Calculated properties

With GLLB-SC, we obtain for rhombohedral AlBAs2 in R3m, No. 160 an electron effective mass of 0.11 m_e. With PBE, we obtain for ScGaAl2N4 in P4mm (-2% uniaxial strain along [100]) a volume of 10 Å³/atom. Calculations on tetragonal TiNbRu4Al2 in P4/mmm, No. 123 with vdW-DF yield a formation energy of -0.7 eV/atom. Calculations on Heusler MnPd2Ge in Fm-3m, No. 225 with PBEsol yield a volume of 14 Å³/atom.